Calculated properties

the transition state of the gas-phase protolysis WHCp2(OH) + H2O → WCp2(OH)2 + H2, singlet path | ωB97X-D3(BJ) | r_H–H (bond being formed): 0.89 Å | Mayer bond index of the incipient H–H bond: 0.50
H loss from SiH3Cl* to give SiH2Cl* and H* on the Si-terminated (10-12) facet of NbSi2 already carrying 9.1 Cl adatoms per nm², 1.53 nm² cell | harmonic transition-state theory on rev-vdW-DF2 (remark: this method missed its lab check on clean surfaces' barriers; the layer has a lower arrangement that the search missed; the surface itself rearranges; counts from the reactant's rearranged layer; the top may be too high, as its layer is in a higher form than the reactant's; the search may have missed a lower arrangement of the layer; may include a further rebuilding of the surface; the barrier may be far too high, as the top wasn't joined to the reactant; no saddle, as the path falls straight to the products) | common logarithm of the reaction probability per surface collision from the gas phase at 300 °C, layer blocking not included: -7.7
InGaZnO4 with an amorphous structure, Zn atom (bonded to 4 O; 3.88 Å from the defect) at an O vacancy holding one H (charge -1; as H on metal; the missing O was bonded to 1 Ga and 3 Zn; nearest metals Zn at 1.6 Å, Zn at 1.8 Å, Ga at 1.9 Å, Zn at 2.0 Å and In at 3.4 Å) | LAK on r2SCAN geometries (remark: such values missed their lab check; a learned potential made the glass; metals trap two of the electrons, and in HSE06 such forms are almost never as stable as charge +1) | zinc-67 quadrupolar coupling C_Q: 15.6 MHz
α-cristobalite SiO2(101) surface with a single-silanol density of 4.9 nm⁻², reaction O-V(C5H5)* + H2O → O-V(OH)* + CpH (co-reactant's ligand exchange; following O-H* + VCp2 → O-V(C5H5)* + CpH; the grafted V is bonded to one O and one OH of the surface), 1.63 nm² cell | transition-state theory on r2SCAN+rVV10 (remark: this method missed its lab check on barriers; a lower path may exist; the products lie above the transition state) | log k (base 10, s⁻¹) referenced to the adsorbed state, T = 400 °C: 4.5
gas-phase metathesis (C5H5)2WH2 + SiCl4 → (C5H5)2WHCl + SiHCl3 | transition-state theory with Eckart tunneling on ωB97M-V//ωB97X-D3(BJ) (remark: not checked against measurements) | log₁₀ of the rate coefficient in cm³ molecule⁻¹ s⁻¹ at 100 °C in the high-pressure limit: -35.9 | log₁₀ of the rate coefficient in cm³ molecule⁻¹ s⁻¹ at 200 °C in the high-pressure limit: -31.5 | log₁₀ of the rate coefficient in cm³ molecule⁻¹ s⁻¹ at 300 °C in the high-pressure limit: -28.6 | log₁₀ of the rate coefficient in cm³ molecule⁻¹ s⁻¹ at 400 °C in the high-pressure limit: -26.6
rutile SnO2 in P42/mnm, Sb on Sn's site next to Zn on Sn's site, charge +1, spin 1, about C1 symmetry | HSE06 hybrid DFT | combined contribution of all oxygen atoms to the net spin magnetisation: 2.03 electrons | combined contribution of all antimony atoms to the net spin magnetisation: 0.00 electrons | combined contribution of all tin atoms to the net spin magnetisation: -0.03 electrons | combined contribution of all zinc atoms to the net spin magnetisation: 0.00 electrons
H-covered Si(110) with one adatom bound to each topmost Si, etch step (*Si)(*SiH)SiBr2 + HBr(g) → (*SiH)SiBr3 + *SiH (HBr breaking the Si-Si back bond; once the site has reacted with 1 HBr), 1.25 nm² cell | transition-state theory on HSE06-D3(BJ)//r2SCAN+rVV10 (remark: r2SCAN+rVV10 missed its lab check on barriers; a lower path may exist) | log10 of the forward rate per vacant site (s⁻¹) from the gas at a reactant partial pressure of 1 Torr and 25 °C: -25.0 | log10 of the forward rate per vacant site (s⁻¹) from the gas at a reactant partial pressure of 1 Torr and 250 °C: -13.3 | log10 of the forward rate per vacant site (s⁻¹) from the gas at a reactant partial pressure of 1 Torr and 600 °C: -6.9 | decadic logarithm of the barrier-crossing rate constant in s⁻¹ from the adsorbed state at 25 °C: -20.2 | decadic logarithm of the barrier-crossing rate constant in s⁻¹ from the adsorbed state at 250 °C: -6.5 | decadic logarithm of the barrier-crossing rate constant in s⁻¹ from the adsorbed state at 600 °C: 0.7
Ge(100)-(2×1), with one OH and one H on each dimer, and every OH on the same side of the row, etch step (*Ge)2(*GeH)Ge(OH) + HBr(g) → (*Ge)2GeBr(OH) + *GeH2 (HBr breaking the Ge-Ge dimer bond), at the Ge that starts bonded to O at 1.80, Ge at 2.44, Ge at 2.45 and Ge at 2.51 Å, whose 2.51 Å bond breaks, 1.28 nm² cell | RPBE//r2SCAN+rVV10 (remark: not checked against measurements) | energy of the product state with respect to the non-interacting reactants: -0.18 eV
4H-silicon carbide, vacancy–As complex (VSi–AsSi), on the hexagonal site of Si and the quasi-cubic site of Si, net spin 3 μB at charge 0 and 2 μB at charge -1, in a metastable form at charge -1 | DD-r2SCAN (remark: the same atoms are lower as another defect; the spin is unsure; such values missed their lab check) | E_rel (q = 0, from the q = -1 geometry): 0.35 eV | dimensionless Huang–Rhys coupling constant S for the defect relaxing in charge state 0 from its charge -1 geometry: 5.5 | effective vibrational energy ħΩ of the charge 0 state along the 0/-1 configuration coordinate: 56 meV | E_rel (q = -1, from the q = 0 geometry): 0.30 eV | dimensionless Huang–Rhys coupling constant S for the defect relaxing in charge state -1 from its charge 0 geometry: 4.6 | effective vibrational energy ħΩ of the charge -1 state along the 0/-1 configuration coordinate: 55 meV
S adatoms on the ferromagnetic Co(0001) face, 2.1 S atoms/nm², most stable site | rev-vdW-DF2 | S vibrational frequency (lowest of three modes, frozen lattice): 188 cm⁻¹ | S local vibrational mode (LVM) frequency, middle of three, host frozen: 191 cm⁻¹ | frozen-host frequency of the hardest of the three vibrational modes of the sulfur atom: 335 cm⁻¹
ordered Mg0.5Zn0.5O in Pmc21, no. 26, Mg-site Ir (IrMg), an ordered alloy | DD-RSH-CAM | nearest-neighbour Ir–O distance, charge state 0: 2.13 Å | off-center displacement of Ir (charge state 0): 0.04 Å | nearest-neighbour Ir–O distance, charge state -1: 1.99 Å | off-center displacement of Ir (charge state -1): 0.62 Å
Mg/Si co-substituted Al0.75Sc0.25N in the layered hexagonal phase, kept flat, with cation-site fractions of 2.08% and 2.08%, respectively, stress-free, one quasi-random Al34Sc12SiMgN48 cell | GGA-PBEsol (remark: not checked against measurements) | cell parameter a: 3.404 Å | lattice constant c: 4.235 Å